Crystal, Space group, System, Method, Result
niobium monoarsenide (110) surface, I41md, 4.9-Å-thick slab, optB88-vdW, work function 4.72 eV
ordered Zr0.5Ti0.5Si2 (010) surface, Amm2, 3.6-Å-thick slab, PBEsol, electronic density of states near the Fermi level (within about 0.2 eV) 0.986 states/eV per atom
TaW6 (001) surface, C2/m, 14.0-Å-thick slab, PBEsol, mean nearest-neighbor separation 2.673 Å; film thickness (nucleus to nucleus) 12.65 Å; shortest interatomic contact 2.589 Å
Ag3Al4 (100) surface, C2/m, 5.7-Å-thick slab, PBEsol, γ_surf 1.14 J m⁻²